Simulation summary

1. La3PdSn3Ge2 [P-62m, no. 189]: PET-MAD-S 1.6 (machine-learned potential) shear modulus (VRH average) 14.91 GPa, VRH-averaged elastic modulus E 41.30 GPa, C11 68.57 GPa, C12 58.58 GPa, C13 43.22 GPa, C33 117.5 GPa
2. Hf5CuSb3 [P63/mcm], Bi substituting for Sb, 1 in 12: r²SCAN unit-cell edge length a 8.549 Å, length of lattice vector c 5.731 Å, ⟨d⟩ from the doped site to its 9 NNs 3.039 Å, relative variation of the volume per atom 0.489 %
3. U3Ga5 [Cmmm]: WC electronic density of states near the Fermi level (within about 0.4 eV) 1.555 states/eV per atom
4. Pb3SnSeTe3 [R3m, no. 160], iodine substitutional on tellurium (site 1 of 3), on 1 of 12 sublattice sites: r²SCAN unit-cell edge length a 4.559 Å, length of lattice vector c 44.20 Å, ⟨d⟩ from the doped site to its 6 NNs 3.399 Å, relative variation of the volume per atom 0.953 %
5. TaNb3As2P2 [C2, no. 5], lead substitutional on arsenic (site 2 of 2), on 1 of 8 sublattice sites: vdW-DF3-opt2 electronic density of states near the Fermi level (within about 0.4 eV) 0.389 states/eV per atom
6. W2MoVTe8 [P3m1, no. 156], bismuth substitutional on tellurium (site 3 of 8), on 1 of 24 sublattice sites: r2SCAN+rVV10 energy of substitution 1.29 eV
7. MgTi2CuZn2CdSi2 [Amm2]: SG4 volume per atom 15.4 Å^3/atom
8. ScBiTe3 [R3m, no. 160], free-standing 2D crystal, layer count 2: HSE06+D3 calculated minimum vertical band gap 0.656 eV
9. Ir2Ni [Immm]: HISS calculated VBM–CBM gap 0.00 eV
10. Ti2Sn, film with its surfaces parallel to the (10-10) planes, thickness ~8 Å, Pb replacing the outermost Sn atoms: GGA-PBEsol average distance from each atom to its closest neighbor 2.692 Å, vertical height h between the lowest and highest atoms 7.363 Å, dNN between a substituted site and the rest of the film 2.806 Å
11. Ir2Pt [Cmcm], Ni substituting for Pt, 1 in 12: r2SCAN+rVV10 electronic density of states near the Fermi level (within about 0.4 eV) 1.134 states/eV per atom
12. Ca2Au8Sn [P-1, no. 2], neutral calcium self-interstitial, supercell of 33 atoms: HSE (remark: doubtful: the cell, or its vacuum, may be too small for this result) electronic density of states near the Fermi level (within about 0.4 eV) 0.249 states/eV per atom